Calculated properties

At the harmonic transition-state theory on optB88-vdW//rev-vdW-DF2 level, CHC(CH)O* dissociation into CHCO* and CH* on the Al/Ru-terminated RuAl(110) surface (remark: the same calculation in rev-vdW-DF2 missed its lab check on barriers) shows a log₁₀ of the forward rate constant k_f (s⁻¹) at 200 °C of 9.3, a log₁₀ of the forward rate constant k_f (s⁻¹) at 300 °C of 10.1, a log₁₀ of the forward rate constant k_f (s⁻¹) at 400 °C of 10.6 and a log10 of the reverse rate constant in s⁻¹ at 300 °C, per site at unit coverages of 4.2.
According to harmonic transition-state theory on r2SCAN+rVV10//rev-vdW-DF2, ZrI3* → ZrI2* + I* on the Al-terminated D0₂₃ ZrAl3(110) surface (remark: the same calculation in rev-vdW-DF2 missed its lab check on barriers) has a log₁₀ of the forward rate constant k_f (s⁻¹) at 200 °C of 9.7, a log₁₀ of the forward rate constant k_f (s⁻¹) at 300 °C of 10.2, a log₁₀ of the forward rate constant k_f (s⁻¹) at 400 °C of 10.5 and a log10 of the reverse rate constant in s⁻¹ at 300 °C, per site at unit coverages of 7.2.
At the harmonic transition-state theory on RPBE//rev-vdW-DF2 level, H abstraction from adsorbed AlH3(N(CH3)3) to give adsorbed AlH2(N(CH3)3) and adsorbed H on Mo(110) with 8.0 Cl nm⁻² preadsorbed (surface cell area 1.12 nm²) (remark: the layer rearranges into a higher form than its reference, and a lower one may exist; it may split as it lands; the barrier may be too high, as the path starts above the reactants' lowest state; the saddle has no imaginary mode on a rigid slab; may be too fast, as any rise to the separated fragments isn't counted) shows a log₁₀ of the forward rate constant k_f (s⁻¹) at 200 °C of 8.9, a log₁₀ of the forward rate constant k_f (s⁻¹) at 300 °C of 9.6 and a log₁₀ of the forward rate constant k_f (s⁻¹) at 400 °C of 10.1.
According to harmonic transition-state theory on RPBE//rev-vdW-DF2, the reaction Ir(C2H4)2(Cp)* → Ir(C2H4)2* + (Cp)* on Ir(211) precovered with 1.6 (Cp) per nm² (surface cell area 1.82 nm²) (remark: an adsorbate's ring lies on the surface, and has nearly left its metal; the barrier may be too high, as the path starts above the reactants' lowest state; the saddle has no imaginary mode on a rigid slab; may be too fast, as any rise to the separated fragments isn't counted; the reactant is unbound in this method, so this means little) has a log₁₀ of the forward rate constant k_f (s⁻¹) at 200 °C of 13.0, a log₁₀ of the forward rate constant k_f (s⁻¹) at 300 °C of 13.1 and a log₁₀ of the forward rate constant k_f (s⁻¹) at 400 °C of 13.1.
According to harmonic transition-state theory on rev-vdW-DF2, the surface reaction SiH3SiHSiH3* → SiH3SiH* + SiH3* on the Si termination of TiSi(210) indexed with b < c < a (remark: this method missed its lab check on barriers; an adsorbate has partly split) has a log₁₀ of the forward rate constant k_f (s⁻¹) at 200 °C of 8.1, a log₁₀ of the forward rate constant k_f (s⁻¹) at 300 °C of 8.9 and a log₁₀ of the forward rate constant k_f (s⁻¹) at 400 °C of 9.5.
At the harmonic transition-state theory on rev-vdW-DF2 level, the surface reaction SiH3N(CH3)2(ad) → SiH2N(CH3)2(ad) + H(ad) on the Si termination of C54-TiSi2(111) in the presence of 5.9 preadsorbed I atoms per nm² (surface cell area 1.36 nm²) (remark: this method missed its lab check on clean surfaces' barriers; an adsorbed state may be short-lived; the layer has a lower arrangement that the search missed; the saddle has no imaginary mode on a rigid slab; the surface itself rearranges; may be too fast, as any rise to the separated fragments isn't counted) shows a log₁₀ of the forward rate constant k_f (s⁻¹) at 200 °C of 2.1, a log₁₀ of the forward rate constant k_f (s⁻¹) at 300 °C of 3.4 and a log₁₀ of the forward rate constant k_f (s⁻¹) at 400 °C of 4.3.
At the harmonic transition-state theory on optB88-vdW//rev-vdW-DF2 level, the reaction Ru(CH2CHCHCH2)(PhEt)* → Ru(cyclo[C(CHCH3)CHCHCHCHCH])(CH2CHCHCH2)* + H* on Ru(0001) precovered with 10.1 H per nm² (1.59 nm² cell, PhEt: ethylbenzene) (remark: the same calculation in rev-vdW-DF2 missed its lab check on clean surfaces' barriers; an adsorbate's ring lies on the surface, and has nearly left its metal; the search may have missed a lower arrangement of the layer; may be too fast, as any rise to the separated fragments isn't counted) shows a log₁₀ of the forward rate constant k_f (s⁻¹) at 200 °C of 7.9, a log₁₀ of the forward rate constant k_f (s⁻¹) at 300 °C of 8.7 and a log₁₀ of the forward rate constant k_f (s⁻¹) at 400 °C of 9.3.
According to harmonic transition-state theory on r2SCAN+rVV10//rev-vdW-DF2, the reaction Rh(CH2CHCHCH2)(Cp)* → Rh(cyclo[CCHCHCHCH])(CH2CHCHCH2)* + H* on Rh(111) precovered with 5.7 NH per nm² (surface cell area 1.57 nm²) (remark: the same calculation in rev-vdW-DF2 missed its lab check on clean surfaces' barriers; an adsorbate's ring lies on the surface, and has nearly left its metal; an adsorbed state may be short-lived; the slab's lower magnetic state isn't used; may be too fast, as any rise to the separated fragments isn't counted) has a log₁₀ of the forward rate constant k_f (s⁻¹) at 200 °C of 10.0, a log₁₀ of the forward rate constant k_f (s⁻¹) at 300 °C of 10.5 and a log₁₀ of the forward rate constant k_f (s⁻¹) at 400 °C of 10.9.
At the harmonic transition-state theory on RPBE//rev-vdW-DF2 level, the reaction ZrBr4* + Si* → ZrBr3* + SiBr* on Si-terminated ZrSi2(021) (axes c < a < b) (remark: the saddle has no imaginary mode on a rigid slab) shows a log10 k_fwd (s⁻¹ per site, unit coverages) at 200 °C of 7.6, a log10 k_fwd (s⁻¹ per site, unit coverages) at 300 °C of 8.4, a log10 k_fwd (s⁻¹ per site, unit coverages) at 400 °C of 9.1 and a log10 of the reverse rate constant in s⁻¹ at 300 °C, per site at unit coverages of 3.6.
According to harmonic transition-state theory on optB88-vdW//rev-vdW-DF2, the reaction CH* → C* + H* on Al-terminated NiAl(100) (remark: the same calculation in rev-vdW-DF2 missed its lab check on barriers) has a log₁₀ of the forward rate constant k_f (s⁻¹) at 200 °C of -1.5, a log₁₀ of the forward rate constant k_f (s⁻¹) at 300 °C of 1.1, a log₁₀ of the forward rate constant k_f (s⁻¹) at 400 °C of 2.9 and a log10 of the reverse rate constant in s⁻¹ at 300 °C, per site at unit coverages of -1.1.
At the harmonic transition-state theory on rev-vdW-DF2 level, the reaction Ni(CH2CHCH2)(Cp)* → Ni(Cp)* + CH2CHCH2* on Ni/Si-terminated NiSi(111) precovered with 5.2 Cl per nm² (1.16 nm² cell) (remark: this method missed its lab check on clean surfaces' barriers; the layer rearranges into a higher form than its reference, and a lower one may exist; the search may have missed a lower arrangement of the layer; may be too fast, as any rise to the separated fragments isn't counted) shows a log₁₀ of the forward rate constant k_f (s⁻¹) at 200 °C of 1.9, a log₁₀ of the forward rate constant k_f (s⁻¹) at 300 °C of 3.6, a log₁₀ of the forward rate constant k_f (s⁻¹) at 400 °C of 4.8 and a log10 of the reactive sticking probability at 300 °C, assuming no blocking by the layer of -7.8.
According to harmonic transition-state theory on r2SCAN+rVV10//rev-vdW-DF2, the reaction Al(iPr-amd)Cl2* → Al(iPr-amd)Cl* + Cl* on Al/Cu-terminated θ-CuAl2(101) (iPr-amd: N,N'-diisopropylacetamidinate) (remark: the same calculation in rev-vdW-DF2 missed its lab check on barriers) has a log₁₀ of the forward rate constant k_f (s⁻¹) at 200 °C of 12.3, a log₁₀ of the forward rate constant k_f (s⁻¹) at 300 °C of 12.4, a log₁₀ of the forward rate constant k_f (s⁻¹) at 400 °C of 12.4, a log10 of the reverse rate constant in s⁻¹ at 300 °C, per site at unit coverages of 8.0 and a log10 of the reactive sticking probability at 300 °C of 0.0.
At the harmonic transition-state theory on RPBE//rev-vdW-DF2 level, H atom transfer from adsorbed CH2CHCH to the Si-terminated Mo5Si3(110) surface, leaving CHCHCH* shows a log₁₀ of the forward rate constant k_f (s⁻¹) at 200 °C of 5.8, a log₁₀ of the forward rate constant k_f (s⁻¹) at 300 °C of 7.1, a log₁₀ of the forward rate constant k_f (s⁻¹) at 400 °C of 8.0 and a log10 of the reverse rate constant in s⁻¹ at 300 °C, per site at unit coverages of 6.3.
At the harmonic transition-state theory on optB88-vdW//rev-vdW-DF2 level, the Al(C2H5)I2* → Al(C2H5)I* + I* step on the (001) face of Al/Cu-terminated η2-CuAl, indexed with b < c < a (remark: the same calculation in rev-vdW-DF2 missed its lab check on barriers) shows a log₁₀ of the forward rate constant k_f (s⁻¹) at 200 °C of 9.9, a log₁₀ of the forward rate constant k_f (s⁻¹) at 300 °C of 10.4, a log₁₀ of the forward rate constant k_f (s⁻¹) at 400 °C of 10.7, a log10 of the reverse rate constant in s⁻¹ at 300 °C, per site at unit coverages of 10.4 and a log10 of the reactive sticking probability at 300 °C of 0.0.
At the harmonic transition-state theory on RPBE//rev-vdW-DF2 level, the reaction cyclo[CH2CH2CH2CH2CH2]* → cyclo[CH2CH2CH2CH2CH]* + H* on Al-terminated Ni2Al3(10-11) (remark: the reactant is unbound in this method, so this means little) shows a log₁₀ of the forward rate constant k_f (s⁻¹) at 200 °C of 1.3, a log₁₀ of the forward rate constant k_f (s⁻¹) at 300 °C of 3.1 and a log₁₀ of the forward rate constant k_f (s⁻¹) at 400 °C of 4.3.
According to harmonic transition-state theory on r2SCAN+rVV10//rev-vdW-DF2, the dissociation of adsorbed SiCl2CH3 into adsorbed SiClCH3 and Cl on the Co/Si-terminated CoSi2(110) surface (remark: the same calculation in rev-vdW-DF2 missed its lab check on barriers) has a log₁₀ of the forward rate constant k_f (s⁻¹) at 200 °C of 10.2, a log₁₀ of the forward rate constant k_f (s⁻¹) at 300 °C of 10.5, a log₁₀ of the forward rate constant k_f (s⁻¹) at 400 °C of 10.8 and a log10 of the reverse rate constant in s⁻¹ at 300 °C, per site at unit coverages of 9.9.
According to harmonic transition-state theory on RPBE//rev-vdW-DF2, the dissociation of adsorbed SiHF2 into adsorbed SiF2 and H on the Si/Ti-terminated Ti5Si3(0001) surface (remark: the program warned about an electronic state) has a log₁₀ of the forward rate constant k_f (s⁻¹) at 200 °C of 6.7, a log₁₀ of the forward rate constant k_f (s⁻¹) at 300 °C of 7.8, a log₁₀ of the forward rate constant k_f (s⁻¹) at 400 °C of 8.6 and a log10 of the reverse rate constant in s⁻¹ at 300 °C, per site at unit coverages of 2.7.
According to harmonic transition-state theory on RPBE//rev-vdW-DF2, the reaction Hf(CpH)(NH2)Cl2* → Hf(CpH)(NH2)Cl* + Cl* on Hf/N-terminated HfN(100) has a log₁₀ of the forward rate constant k_f (s⁻¹) at 200 °C of 10.2, a log₁₀ of the forward rate constant k_f (s⁻¹) at 300 °C of 10.7, a log₁₀ of the forward rate constant k_f (s⁻¹) at 400 °C of 11.0 and a log10 of the reverse rate constant in s⁻¹ at 300 °C, per site at unit coverages of 7.3.
According to harmonic transition-state theory on r2SCAN+rVV10//rev-vdW-DF2, CH3C(CH3)O(ads) → CH3C(CH2)O(ads) + H(ads) on the W(110) surface (remark: the same calculation in rev-vdW-DF2 missed its lab check on barriers) has a log₁₀ of the forward rate constant k_f (s⁻¹) at 200 °C of 9.5, a log₁₀ of the forward rate constant k_f (s⁻¹) at 300 °C of 10.1, a log₁₀ of the forward rate constant k_f (s⁻¹) at 400 °C of 10.5, a log10 of the reverse rate constant in s⁻¹ at 300 °C, per site at unit coverages of 1.9 and a log10 of the reactive sticking probability at 300 °C of 0.0.
At the harmonic transition-state theory on RPBE//rev-vdW-DF2 level, the reaction Sc(Me-amd)3* → Sc(CH3NC(CH3)NCH2)(Me-amd)2* + H* on Al/Sc-terminated Al3Sc(111) precovered with 6.9 CH3 per nm² (2.03 nm² cell, Me-amd: N,N'-dimethylacetamidinate) (remark: may be too fast, as any rise to the separated fragments isn't counted; the reactant is unbound in this method, so this means little) shows a log₁₀ of the forward rate constant k_f (s⁻¹) at 200 °C of -4.2, a log₁₀ of the forward rate constant k_f (s⁻¹) at 300 °C of -1.2 and a log₁₀ of the forward rate constant k_f (s⁻¹) at 400 °C of 0.9.